Within Boltzmann equation in r2SCAN, with Mg's mass set to 112.4, chalcopyrite MgSiAs₂ (temperature: 300, mass of: Mg, mass: 112.4) is found to have a share of the lattice thermal conductivity that is tunnelling between modes at 300 K by the Boltzmann equation in r2SCAN, with one element's mass changed of 0.96 %, a share of the heat-carrying phonons' scattering that is by four-phonon collisions at 300 K by the Boltzmann equation in r2SCAN, with one element's mass changed of 8.3 %, a free path beyond which half of the heat is carried at 300 K by the Boltzmann equation in r2SCAN, with one element's mass changed of 254.4 nm, a lattice thermal conductivity along a at 300 K by the Boltzmann equation in r2SCAN, with one element's mass changed of 10.78 W/(m K), a lattice thermal conductivity along b at 300 K by the Boltzmann equation in r2SCAN, with one element's mass changed of 10.78 W/(m K) and a lattice thermal conductivity along c at 300 K by the Boltzmann equation in r2SCAN, with one element's mass changed of 9.65 W/(m K).
Within Boltzmann equation in r2SCAN, with N's mass set to 28, ThZnAsN (P4/nmm) (temperature: 300, grain: 20, mass of: N, mass: 28.0) is found to have a share of the lattice thermal conductivity that is tunnelling between modes at 300 K by the Boltzmann equation in r2SCAN, with one element's mass changed of 2.00 %, a share of the heat-carrying phonons' scattering that is by four-phonon collisions at 300 K by the Boltzmann equation in r2SCAN, with one element's mass changed of 6.0 %, a free path beyond which half of the heat is carried at 300 K by the Boltzmann equation in r2SCAN, with one element's mass changed of 25.9 nm, a lattice thermal conductivity along a at 300 K by the Boltzmann equation in r2SCAN, with one element's mass changed of 9.51 W/(m K), a lattice thermal conductivity along b at 300 K by the Boltzmann equation in r2SCAN, with one element's mass changed of 9.51 W/(m K) and a lattice thermal conductivity along c at 300 K by the Boltzmann equation in r2SCAN, with one element's mass changed of 2.28 W/(m K).
Ba₂La₂O₅ (Cmce) (temperature: 300, mass of: Ba, mass: 87.6) was studied in Boltzmann equation in r2SCAN, with Ba's mass set to 87.6, where its share of the lattice thermal conductivity that is tunnelling between modes at 300 K by the Boltzmann equation in r2SCAN, with one element's mass changed equals 29.66 %, its share of the heat-carrying phonons' scattering that is by four-phonon collisions at 300 K by the Boltzmann equation in r2SCAN, with one element's mass changed equals 11.6 %, its free path beyond which half of the heat is carried at 300 K by the Boltzmann equation in r2SCAN, with one element's mass changed equals 6.5 nm, its lattice thermal conductivity along a at 300 K by the Boltzmann equation in r2SCAN, with one element's mass changed equals 2.02 W/(m K), its lattice thermal conductivity along b at 300 K by the Boltzmann equation in r2SCAN, with one element's mass changed equals 1.53 W/(m K) and its lattice thermal conductivity along c at 300 K by the Boltzmann equation in r2SCAN, with one element's mass changed equals 1.86 W/(m K).
chalcopyrite CdSiP₂ (temperature: 300, mass of: Cd, mass: 48.0) was studied in Boltzmann equation in r2SCAN+rVV10, with Cd's mass set to 48, where its share of the lattice thermal conductivity that is tunnelling between modes at 300 K by the Boltzmann equation in r2SCAN, with one element's mass changed equals 0.82 %, its share of the heat-carrying phonons' scattering that is by four-phonon collisions at 300 K by the Boltzmann equation in r2SCAN, with one element's mass changed equals 10.1 %, its free path beyond which half of the heat is carried at 300 K by the Boltzmann equation in r2SCAN, with one element's mass changed equals 311.2 nm, its lattice thermal conductivity along a at 300 K by the Boltzmann equation in r2SCAN, with one element's mass changed equals 19.31 W/(m K), its lattice thermal conductivity along b at 300 K by the Boltzmann equation in r2SCAN, with one element's mass changed equals 19.31 W/(m K) and its lattice thermal conductivity along c at 300 K by the Boltzmann equation in r2SCAN, with one element's mass changed equals 18.94 W/(m K).
Ge₃AsP₂ (C2/m) (temperature: 300, mass of: P, mass: 74.9) was studied in Boltzmann equation in r2SCAN+rVV10, with P's mass set to 74.9, where its share of the lattice thermal conductivity that is tunnelling between modes at 300 K by the Boltzmann equation in r2SCAN, with one element's mass changed equals 0.37 %, its share of the heat-carrying phonons' scattering that is by four-phonon collisions at 300 K by the Boltzmann equation in r2SCAN, with one element's mass changed equals 5.8 %, its free path beyond which half of the heat is carried at 300 K by the Boltzmann equation in r2SCAN, with one element's mass changed equals 104.0 nm, its lattice thermal conductivity along a at 300 K by the Boltzmann equation in r2SCAN, with one element's mass changed equals 5.59 W/(m K), its lattice thermal conductivity along b at 300 K by the Boltzmann equation in r2SCAN, with one element's mass changed equals 34.99 W/(m K) and its lattice thermal conductivity along c at 300 K by the Boltzmann equation in r2SCAN, with one element's mass changed equals 7.55 W/(m K).
MgSnAsP (I2₁2₁2₁) (temperature: 300, mass of: P, mass: 74.9) was studied in Boltzmann equation in r2SCAN, with P's mass set to 74.9, where its share of the lattice thermal conductivity that is tunnelling between modes at 300 K by the Boltzmann equation in r2SCAN, with one element's mass changed equals 0.59 %, its share of the heat-carrying phonons' scattering that is by four-phonon collisions at 300 K by the Boltzmann equation in r2SCAN, with one element's mass changed equals 9.2 %, its free path beyond which half of the heat is carried at 300 K by the Boltzmann equation in r2SCAN, with one element's mass changed equals 245.6 nm, its lattice thermal conductivity along a at 300 K by the Boltzmann equation in r2SCAN, with one element's mass changed equals 14.26 W/(m K), its lattice thermal conductivity along b at 300 K by the Boltzmann equation in r2SCAN, with one element's mass changed equals 15.07 W/(m K) and its lattice thermal conductivity along c at 300 K by the Boltzmann equation in r2SCAN, with one element's mass changed equals 15.89 W/(m K).
HgCd₂O₃ (R3̄m) (temperature: 300, mass of: Hg, mass: 50.0) was studied in Boltzmann equation in r2SCAN, with Hg's mass set to 50, where its share of the lattice thermal conductivity that is tunnelling between modes at 300 K by the Boltzmann equation in r2SCAN, with one element's mass changed equals 5.05 %, its share of the heat-carrying phonons' scattering that is by four-phonon collisions at 300 K by the Boltzmann equation in r2SCAN, with one element's mass changed equals 9.1 %, its free path beyond which half of the heat is carried at 300 K by the Boltzmann equation in r2SCAN, with one element's mass changed equals 30.8 nm, its lattice thermal conductivity along a at 300 K by the Boltzmann equation in r2SCAN, with one element's mass changed equals 5.66 W/(m K), its lattice thermal conductivity along b at 300 K by the Boltzmann equation in r2SCAN, with one element's mass changed equals 5.66 W/(m K) and its lattice thermal conductivity along c at 300 K by the Boltzmann equation in r2SCAN, with one element's mass changed equals 7.90 W/(m K).
CuGa₂AsSe₂ (I4̄m2) (temperature: 300, mass of: Se, mass: 127.6) was studied in Boltzmann equation in r2SCAN, with Se's mass set to 127.6, where its share of the lattice thermal conductivity that is tunnelling between modes at 300 K by the Boltzmann equation in r2SCAN, with one element's mass changed equals 0.62 %, its share of the heat-carrying phonons' scattering that is by four-phonon collisions at 300 K by the Boltzmann equation in r2SCAN, with one element's mass changed equals 15.8 %, its free path beyond which half of the heat is carried at 300 K by the Boltzmann equation in r2SCAN, with one element's mass changed equals 94.9 nm, its lattice thermal conductivity along a at 300 K by the Boltzmann equation in r2SCAN, with one element's mass changed equals 11.26 W/(m K), its lattice thermal conductivity along b at 300 K by the Boltzmann equation in r2SCAN, with one element's mass changed equals 11.26 W/(m K) and its lattice thermal conductivity along c at 300 K by the Boltzmann equation in r2SCAN, with one element's mass changed equals 6.49 W/(m K).
Within Boltzmann equation in r2SCAN, with K's mass set to 132.9, K₄Hf₅O₁₂ (P3̄m1) (temperature: 300, mass of: K, mass: 132.9) is found to have a share of the lattice thermal conductivity that is tunnelling between modes at 300 K by the Boltzmann equation in r2SCAN, with one element's mass changed of 15.94 %, a share of the heat-carrying phonons' scattering that is by four-phonon collisions at 300 K by the Boltzmann equation in r2SCAN, with one element's mass changed of 9.2 %, a free path beyond which half of the heat is carried at 300 K by the Boltzmann equation in r2SCAN, with one element's mass changed of 18.8 nm, a lattice thermal conductivity along a at 300 K by the Boltzmann equation in r2SCAN, with one element's mass changed of 3.67 W/(m K), a lattice thermal conductivity along b at 300 K by the Boltzmann equation in r2SCAN, with one element's mass changed of 3.67 W/(m K) and a lattice thermal conductivity along c at 300 K by the Boltzmann equation in r2SCAN, with one element's mass changed of 2.18 W/(m K).
Within Boltzmann equation in r2SCAN+rVV10, with Cu's mass set to 160, CuAlSnSe₄ (I4̄) (temperature: 300, mass of: Cu, mass: 160.0) is found to have a share of the lattice thermal conductivity that is tunnelling between modes at 300 K by the Boltzmann equation in r2SCAN, with one element's mass changed of 1.30 %, a share of the heat-carrying phonons' scattering that is by four-phonon collisions at 300 K by the Boltzmann equation in r2SCAN, with one element's mass changed of 12.0 %, a free path beyond which half of the heat is carried at 300 K by the Boltzmann equation in r2SCAN, with one element's mass changed of 161.3 nm, a lattice thermal conductivity along a at 300 K by the Boltzmann equation in r2SCAN, with one element's mass changed of 3.67 W/(m K), a lattice thermal conductivity along b at 300 K by the Boltzmann equation in r2SCAN, with one element's mass changed of 3.67 W/(m K) and a lattice thermal conductivity along c at 300 K by the Boltzmann equation in r2SCAN, with one element's mass changed of 4.04 W/(m K).
Li₂Ba₂ThS₅ (C2/m) (temperature: 300, mass of: Li, mass: 63.5) was studied in Boltzmann equation in r2SCAN+rVV10, with Li's mass set to 63.5, where its share of the lattice thermal conductivity that is tunnelling between modes at 300 K by the Boltzmann equation in r2SCAN, with one element's mass changed equals 7.48 %, its share of the heat-carrying phonons' scattering that is by four-phonon collisions at 300 K by the Boltzmann equation in r2SCAN, with one element's mass changed equals 10.4 %, its free path beyond which half of the heat is carried at 300 K by the Boltzmann equation in r2SCAN, with one element's mass changed equals 21.4 nm, its lattice thermal conductivity along a at 300 K by the Boltzmann equation in r2SCAN, with one element's mass changed equals 1.50 W/(m K), its lattice thermal conductivity along b at 300 K by the Boltzmann equation in r2SCAN, with one element's mass changed equals 2.77 W/(m K) and its lattice thermal conductivity along c at 300 K by the Boltzmann equation in r2SCAN, with one element's mass changed equals 1.21 W/(m K).
Within Boltzmann equation in r2SCAN+rVV10, with Sb's mass set to 75, Ga₄GeSb₂Se (I4̄2m) (temperature: 300, mass of: Sb, mass: 75.0) is found to have a share of the lattice thermal conductivity that is tunnelling between modes at 300 K by the Boltzmann equation in r2SCAN, with one element's mass changed of 2.00 %, a share of the heat-carrying phonons' scattering that is by four-phonon collisions at 300 K by the Boltzmann equation in r2SCAN, with one element's mass changed of 11.0 %, a free path beyond which half of the heat is carried at 300 K by the Boltzmann equation in r2SCAN, with one element's mass changed of 109.3 nm, a lattice thermal conductivity along a at 300 K by the Boltzmann equation in r2SCAN, with one element's mass changed of 10.07 W/(m K), a lattice thermal conductivity along b at 300 K by the Boltzmann equation in r2SCAN, with one element's mass changed of 10.07 W/(m K) and a lattice thermal conductivity along c at 300 K by the Boltzmann equation in r2SCAN, with one element's mass changed of 10.31 W/(m K).
Within Boltzmann equation in r2SCAN, with C's mass set to 3, rhombohedral Al4C3 (R-3m) (temperature: 300, grain: 50, mass of: C, mass: 3.0) is found to have a share of the lattice thermal conductivity that is tunnelling between modes at 300 K by the Boltzmann equation in r2SCAN, with one element's mass changed of 0.48 %, a share of the heat-carrying phonons' scattering that is by four-phonon collisions at 300 K by the Boltzmann equation in r2SCAN, with one element's mass changed of 5.0 %, a free path beyond which half of the heat is carried at 300 K by the Boltzmann equation in r2SCAN, with one element's mass changed of 78.3 nm, a lattice thermal conductivity along a at 300 K by the Boltzmann equation in r2SCAN, with one element's mass changed of 48.76 W/(m K), a lattice thermal conductivity along b at 300 K by the Boltzmann equation in r2SCAN, with one element's mass changed of 48.76 W/(m K) and a lattice thermal conductivity along c at 300 K by the Boltzmann equation in r2SCAN, with one element's mass changed of 45.57 W/(m K).
Mg₃WN₄ (Pmn2₁) (temperature: 300, mass of: W, mass: 28.0) was studied in Boltzmann equation in r2SCAN, with W's mass set to 28, where its share of the lattice thermal conductivity that is tunnelling between modes at 300 K by the Boltzmann equation in r2SCAN, with one element's mass changed equals 0.73 %, its share of the heat-carrying phonons' scattering that is by four-phonon collisions at 300 K by the Boltzmann equation in r2SCAN, with one element's mass changed equals 2.8 %, its free path beyond which half of the heat is carried at 300 K by the Boltzmann equation in r2SCAN, with one element's mass changed equals 134.0 nm, its lattice thermal conductivity along a at 300 K by the Boltzmann equation in r2SCAN, with one element's mass changed equals 44.95 W/(m K), its lattice thermal conductivity along b at 300 K by the Boltzmann equation in r2SCAN, with one element's mass changed equals 40.16 W/(m K) and its lattice thermal conductivity along c at 300 K by the Boltzmann equation in r2SCAN, with one element's mass changed equals 47.82 W/(m K).
HgBe₂Te₃ (Cc) (temperature: 300, mass of: Hg, mass: 112.4) was studied in Boltzmann equation in r2SCAN, with Hg's mass set to 112.4, where its share of the lattice thermal conductivity that is tunnelling between modes at 300 K by the Boltzmann equation in r2SCAN, with one element's mass changed equals 2.42 %, its share of the heat-carrying phonons' scattering that is by four-phonon collisions at 300 K by the Boltzmann equation in r2SCAN, with one element's mass changed equals 13.1 %, its free path beyond which half of the heat is carried at 300 K by the Boltzmann equation in r2SCAN, with one element's mass changed equals 197.4 nm, its lattice thermal conductivity along a at 300 K by the Boltzmann equation in r2SCAN, with one element's mass changed equals 4.30 W/(m K), its lattice thermal conductivity along b at 300 K by the Boltzmann equation in r2SCAN, with one element's mass changed equals 3.97 W/(m K) and its lattice thermal conductivity along c at 300 K by the Boltzmann equation in r2SCAN, with one element's mass changed equals 4.15 W/(m K).
MgHgCd₂S₄ (I4̄2m) (temperature: 300, mass of: S, mass: 79.0) was studied in Boltzmann equation in r2SCAN+rVV10, with S's mass set to 79, where its share of the lattice thermal conductivity that is tunnelling between modes at 300 K by the Boltzmann equation in r2SCAN, with one element's mass changed equals 6.13 %, its share of the heat-carrying phonons' scattering that is by four-phonon collisions at 300 K by the Boltzmann equation in r2SCAN, with one element's mass changed equals 28.4 %, its free path beyond which half of the heat is carried at 300 K by the Boltzmann equation in r2SCAN, with one element's mass changed equals 45.9 nm, its lattice thermal conductivity along a at 300 K by the Boltzmann equation in r2SCAN, with one element's mass changed equals 1.93 W/(m K), its lattice thermal conductivity along b at 300 K by the Boltzmann equation in r2SCAN, with one element's mass changed equals 1.93 W/(m K) and its lattice thermal conductivity along c at 300 K by the Boltzmann equation in r2SCAN, with one element's mass changed equals 1.70 W/(m K).
Within Boltzmann equation in r2SCAN, with Ga's mass set to 27, Ga2SiO5 (P-1) (temperature: 300, grain: 20, mass of: Ga, mass: 27.0) is found to have a share of the lattice thermal conductivity that is tunnelling between modes at 300 K by the Boltzmann equation in r2SCAN, with one element's mass changed of 8.46 %, a share of the heat-carrying phonons' scattering that is by four-phonon collisions at 300 K by the Boltzmann equation in r2SCAN, with one element's mass changed of 4.0 %, a free path beyond which half of the heat is carried at 300 K by the Boltzmann equation in r2SCAN, with one element's mass changed of 56.1 nm, a lattice thermal conductivity along a at 300 K by the Boltzmann equation in r2SCAN, with one element's mass changed of 11.60 W/(m K), a lattice thermal conductivity along b at 300 K by the Boltzmann equation in r2SCAN, with one element's mass changed of 10.64 W/(m K) and a lattice thermal conductivity along c at 300 K by the Boltzmann equation in r2SCAN, with one element's mass changed of 11.72 W/(m K).
Within Boltzmann equation in r2SCAN, with Si's mass set to 73, AlSiCN (Pmn2₁) (temperature: 300, mass of: Si, mass: 73.0) is found to have a share of the lattice thermal conductivity that is tunnelling between modes at 300 K by the Boltzmann equation in r2SCAN, with one element's mass changed of 0.03 %, a share of the heat-carrying phonons' scattering that is by four-phonon collisions at 300 K by the Boltzmann equation in r2SCAN, with one element's mass changed of 1.4 %, a free path beyond which half of the heat is carried at 300 K by the Boltzmann equation in r2SCAN, with one element's mass changed of 542.4 nm, a lattice thermal conductivity along a at 300 K by the Boltzmann equation in r2SCAN, with one element's mass changed of 234.79 W/(m K), a lattice thermal conductivity along b at 300 K by the Boltzmann equation in r2SCAN, with one element's mass changed of 160.26 W/(m K) and a lattice thermal conductivity along c at 300 K by the Boltzmann equation in r2SCAN, with one element's mass changed of 183.08 W/(m K).
CaCdZn₂O₄ (I4̄2m) (temperature: 300, mass of: Ca, mass: 24.3) was studied in Boltzmann equation in r2SCAN, with Ca's mass set to 24.3, where its share of the lattice thermal conductivity that is tunnelling between modes at 300 K by the Boltzmann equation in r2SCAN, with one element's mass changed equals 2.00 %, its share of the heat-carrying phonons' scattering that is by four-phonon collisions at 300 K by the Boltzmann equation in r2SCAN, with one element's mass changed equals 8.0 %, its free path beyond which half of the heat is carried at 300 K by the Boltzmann equation in r2SCAN, with one element's mass changed equals 41.9 nm, its lattice thermal conductivity along a at 300 K by the Boltzmann equation in r2SCAN, with one element's mass changed equals 10.78 W/(m K), its lattice thermal conductivity along b at 300 K by the Boltzmann equation in r2SCAN, with one element's mass changed equals 10.78 W/(m K) and its lattice thermal conductivity along c at 300 K by the Boltzmann equation in r2SCAN, with one element's mass changed equals 6.72 W/(m K).
Within Boltzmann equation in r2SCAN, with In's mass set to 24.3, Mg2InSbN4 (Pmn21) (temperature: 300, mass of: In, mass: 24.3) is found to have a share of the lattice thermal conductivity that is tunnelling between modes at 300 K by the Boltzmann equation in r2SCAN, with one element's mass changed of 0.33 %, a share of the heat-carrying phonons' scattering that is by four-phonon collisions at 300 K by the Boltzmann equation in r2SCAN, with one element's mass changed of 2.6 %, a free path beyond which half of the heat is carried at 300 K by the Boltzmann equation in r2SCAN, with one element's mass changed of 317.9 nm, a lattice thermal conductivity along a at 300 K by the Boltzmann equation in r2SCAN, with one element's mass changed of 57.52 W/(m K), a lattice thermal conductivity along b at 300 K by the Boltzmann equation in r2SCAN, with one element's mass changed of 44.93 W/(m K) and a lattice thermal conductivity along c at 300 K by the Boltzmann equation in r2SCAN, with one element's mass changed of 55.65 W/(m K).
AgAlSiSe₄ (I4̄) (temperature: 300, mass of: Ag, mass: 63.5) was studied in Boltzmann equation in r2SCAN+rVV10, with Ag's mass set to 63.5, where its share of the lattice thermal conductivity that is tunnelling between modes at 300 K by the Boltzmann equation in r2SCAN, with one element's mass changed equals 4.18 %, its share of the heat-carrying phonons' scattering that is by four-phonon collisions at 300 K by the Boltzmann equation in r2SCAN, with one element's mass changed equals 13.8 %, its free path beyond which half of the heat is carried at 300 K by the Boltzmann equation in r2SCAN, with one element's mass changed equals 50.0 nm, its lattice thermal conductivity along a at 300 K by the Boltzmann equation in r2SCAN, with one element's mass changed equals 2.20 W/(m K), its lattice thermal conductivity along b at 300 K by the Boltzmann equation in r2SCAN, with one element's mass changed equals 2.20 W/(m K) and its lattice thermal conductivity along c at 300 K by the Boltzmann equation in r2SCAN, with one element's mass changed equals 2.34 W/(m K).
Within Boltzmann equation in r2SCAN, with In's mass set to 50.9, orthorhombic InVO₄ (temperature: 300, mass of: In, mass: 50.9) is found to have a share of the lattice thermal conductivity that is tunnelling between modes at 300 K by the Boltzmann equation in r2SCAN, with one element's mass changed of 2.42 %, a share of the heat-carrying phonons' scattering that is by four-phonon collisions at 300 K by the Boltzmann equation in r2SCAN, with one element's mass changed of 6.7 %, a free path beyond which half of the heat is carried at 300 K by the Boltzmann equation in r2SCAN, with one element's mass changed of 49.8 nm, a lattice thermal conductivity along a at 300 K by the Boltzmann equation in r2SCAN, with one element's mass changed of 16.24 W/(m K), a lattice thermal conductivity along b at 300 K by the Boltzmann equation in r2SCAN, with one element's mass changed of 10.74 W/(m K) and a lattice thermal conductivity along c at 300 K by the Boltzmann equation in r2SCAN, with one element's mass changed of 12.95 W/(m K).
ordered Ga₀.₅Al₀.₅P (P4̄m2) (temperature: 300, grain: 20, mass of: Ga, mass: 27.0) was studied in Boltzmann equation in r2SCAN, with Ga's mass set to 27, where its share of the lattice thermal conductivity that is tunnelling between modes at 300 K by the Boltzmann equation in r2SCAN, with one element's mass changed equals 0.06 %, its share of the heat-carrying phonons' scattering that is by four-phonon collisions at 300 K by the Boltzmann equation in r2SCAN, with one element's mass changed equals 8.2 %, its free path beyond which half of the heat is carried at 300 K by the Boltzmann equation in r2SCAN, with one element's mass changed equals 207.7 nm, its lattice thermal conductivity along a at 300 K by the Boltzmann equation in r2SCAN, with one element's mass changed equals 97.83 W/(m K), its lattice thermal conductivity along b at 300 K by the Boltzmann equation in r2SCAN, with one element's mass changed equals 97.83 W/(m K) and its lattice thermal conductivity along c at 300 K by the Boltzmann equation in r2SCAN, with one element's mass changed equals 94.29 W/(m K).
defect chalcopyrite ZnAl₂Te₄ (temperature: 300, grain: 20, mass of: Al, mass: 69.7) was studied in Boltzmann equation in r2SCAN, with Al's mass set to 69.7, where its share of the lattice thermal conductivity that is tunnelling between modes at 300 K by the Boltzmann equation in r2SCAN, with one element's mass changed equals 1.00 %, its share of the heat-carrying phonons' scattering that is by four-phonon collisions at 300 K by the Boltzmann equation in r2SCAN, with one element's mass changed equals 8.0 %, its free path beyond which half of the heat is carried at 300 K by the Boltzmann equation in r2SCAN, with one element's mass changed equals 107.0 nm, its lattice thermal conductivity along a at 300 K by the Boltzmann equation in r2SCAN, with one element's mass changed equals 5.72 W/(m K), its lattice thermal conductivity along b at 300 K by the Boltzmann equation in r2SCAN, with one element's mass changed equals 5.72 W/(m K) and its lattice thermal conductivity along c at 300 K by the Boltzmann equation in r2SCAN, with one element's mass changed equals 6.72 W/(m K).
Within Boltzmann equation in r2SCAN, with Ca's mass set to 87.6, brownmillerite-type Ca₂Al₂O₅ (temperature: 300, mass of: Ca, mass: 87.6) is found to have a share of the lattice thermal conductivity that is tunnelling between modes at 300 K by the Boltzmann equation in r2SCAN, with one element's mass changed of 13.35 %, a share of the heat-carrying phonons' scattering that is by four-phonon collisions at 300 K by the Boltzmann equation in r2SCAN, with one element's mass changed of 13.1 %, a free path beyond which half of the heat is carried at 300 K by the Boltzmann equation in r2SCAN, with one element's mass changed of 48.9 nm, a lattice thermal conductivity along a at 300 K by the Boltzmann equation in r2SCAN, with one element's mass changed of 4.05 W/(m K), a lattice thermal conductivity along b at 300 K by the Boltzmann equation in r2SCAN, with one element's mass changed of 4.76 W/(m K) and a lattice thermal conductivity along c at 300 K by the Boltzmann equation in r2SCAN, with one element's mass changed of 5.96 W/(m K).
Within Boltzmann equation in r2SCAN, with S's mass set to 79, Ag₂MgSiTeS₃ (Cm) (temperature: 300, mass of: S, mass: 79.0) is found to have a share of the lattice thermal conductivity that is tunnelling between modes at 300 K by the Boltzmann equation in r2SCAN, with one element's mass changed of 21.79 %, a share of the heat-carrying phonons' scattering that is by four-phonon collisions at 300 K by the Boltzmann equation in r2SCAN, with one element's mass changed of 31.0 %, a free path beyond which half of the heat is carried at 300 K by the Boltzmann equation in r2SCAN, with one element's mass changed of 9.8 nm, a lattice thermal conductivity along a at 300 K by the Boltzmann equation in r2SCAN, with one element's mass changed of 0.67 W/(m K), a lattice thermal conductivity along b at 300 K by the Boltzmann equation in r2SCAN, with one element's mass changed of 0.83 W/(m K) and a lattice thermal conductivity along c at 300 K by the Boltzmann equation in r2SCAN, with one element's mass changed of 0.60 W/(m K).
Within Boltzmann equation in r2SCAN, with Mo's mass set to 24.3, Mg₃MoN₄ (Pmn2₁) (temperature: 300, mass of: Mo, mass: 24.3) is found to have a share of the lattice thermal conductivity that is tunnelling between modes at 300 K by the Boltzmann equation in r2SCAN, with one element's mass changed of 0.79 %, a share of the heat-carrying phonons' scattering that is by four-phonon collisions at 300 K by the Boltzmann equation in r2SCAN, with one element's mass changed of 2.9 %, a free path beyond which half of the heat is carried at 300 K by the Boltzmann equation in r2SCAN, with one element's mass changed of 128.7 nm, a lattice thermal conductivity along a at 300 K by the Boltzmann equation in r2SCAN, with one element's mass changed of 41.28 W/(m K), a lattice thermal conductivity along b at 300 K by the Boltzmann equation in r2SCAN, with one element's mass changed of 37.27 W/(m K) and a lattice thermal conductivity along c at 300 K by the Boltzmann equation in r2SCAN, with one element's mass changed of 43.33 W/(m K).
Lu₂ZrO₅ (Cmcm) (temperature: 300, mass of: Zr, mass: 175.0) was studied in Boltzmann equation in r2SCAN, with Zr's mass set to 175, where its share of the lattice thermal conductivity that is tunnelling between modes at 300 K by the Boltzmann equation in r2SCAN, with one element's mass changed equals 2.96 %, its share of the heat-carrying phonons' scattering that is by four-phonon collisions at 300 K by the Boltzmann equation in r2SCAN, with one element's mass changed equals 6.2 %, its free path beyond which half of the heat is carried at 300 K by the Boltzmann equation in r2SCAN, with one element's mass changed equals 64.1 nm, its lattice thermal conductivity along a at 300 K by the Boltzmann equation in r2SCAN, with one element's mass changed equals 12.21 W/(m K), its lattice thermal conductivity along b at 300 K by the Boltzmann equation in r2SCAN, with one element's mass changed equals 8.38 W/(m K) and its lattice thermal conductivity along c at 300 K by the Boltzmann equation in r2SCAN, with one element's mass changed equals 13.87 W/(m K).
Na2Sn(C2O4)2 (C2/c) (temperature: 300, mass of: Sn, mass: 23.0) was studied in Boltzmann equation in r2SCAN, with Sn's mass set to 23, where its share of the lattice thermal conductivity that is tunnelling between modes at 300 K by the Boltzmann equation in r2SCAN, with one element's mass changed equals 38.52 %, its share of the heat-carrying phonons' scattering that is by four-phonon collisions at 300 K by the Boltzmann equation in r2SCAN, with one element's mass changed equals 22.3 %, its free path beyond which half of the heat is carried at 300 K by the Boltzmann equation in r2SCAN, with one element's mass changed equals 6.5 nm, its lattice thermal conductivity along a at 300 K by the Boltzmann equation in r2SCAN, with one element's mass changed equals 1.21 W/(m K), its lattice thermal conductivity along b at 300 K by the Boltzmann equation in r2SCAN, with one element's mass changed equals 0.83 W/(m K) and its lattice thermal conductivity along c at 300 K by the Boltzmann equation in r2SCAN, with one element's mass changed equals 1.17 W/(m K).
Within Boltzmann equation in r2SCAN+rVV10, with Cd's mass set to 200.6, Cd₂ZnSe₂S (Cmc2₁) (temperature: 300, mass of: Cd, mass: 200.6) is found to have a share of the lattice thermal conductivity that is tunnelling between modes at 300 K by the Boltzmann equation in r2SCAN, with one element's mass changed of 1.47 %, a share of the heat-carrying phonons' scattering that is by four-phonon collisions at 300 K by the Boltzmann equation in r2SCAN, with one element's mass changed of 26.2 %, a free path beyond which half of the heat is carried at 300 K by the Boltzmann equation in r2SCAN, with one element's mass changed of 182.3 nm, a lattice thermal conductivity along a at 300 K by the Boltzmann equation in r2SCAN, with one element's mass changed of 3.64 W/(m K), a lattice thermal conductivity along b at 300 K by the Boltzmann equation in r2SCAN, with one element's mass changed of 4.09 W/(m K) and a lattice thermal conductivity along c at 300 K by the Boltzmann equation in r2SCAN, with one element's mass changed of 4.33 W/(m K).
MgGa₂S₄ (I4̄) (temperature: 300, mass of: Ga, mass: 27.0) was studied in Boltzmann equation in r2SCAN+rVV10, with Ga's mass set to 27, where its share of the lattice thermal conductivity that is tunnelling between modes at 300 K by the Boltzmann equation in r2SCAN, with one element's mass changed equals 1.00 %, its share of the heat-carrying phonons' scattering that is by four-phonon collisions at 300 K by the Boltzmann equation in r2SCAN, with one element's mass changed equals 7.0 %, its free path beyond which half of the heat is carried at 300 K by the Boltzmann equation in r2SCAN, with one element's mass changed equals 81.5 nm, its lattice thermal conductivity along a at 300 K by the Boltzmann equation in r2SCAN, with one element's mass changed equals 10.69 W/(m K), its lattice thermal conductivity along b at 300 K by the Boltzmann equation in r2SCAN, with one element's mass changed equals 10.69 W/(m K) and its lattice thermal conductivity along c at 300 K by the Boltzmann equation in r2SCAN, with one element's mass changed equals 14.99 W/(m K).
Within Boltzmann equation in r2SCAN, with Li's mass set to 1, hexagonal LiZnSb (P63mc) (temperature: 300, mass of: Li, mass: 1.0) is found to have a share of the lattice thermal conductivity that is tunnelling between modes at 300 K by the Boltzmann equation in r2SCAN, with one element's mass changed of 2.91 %, a share of the heat-carrying phonons' scattering that is by four-phonon collisions at 300 K by the Boltzmann equation in r2SCAN, with one element's mass changed of 16.4 %, a free path beyond which half of the heat is carried at 300 K by the Boltzmann equation in r2SCAN, with one element's mass changed of 20.5 nm, a lattice thermal conductivity along a at 300 K by the Boltzmann equation in r2SCAN, with one element's mass changed of 3.86 W/(m K), a lattice thermal conductivity along b at 300 K by the Boltzmann equation in r2SCAN, with one element's mass changed of 3.86 W/(m K) and a lattice thermal conductivity along c at 300 K by the Boltzmann equation in r2SCAN, with one element's mass changed of 4.65 W/(m K).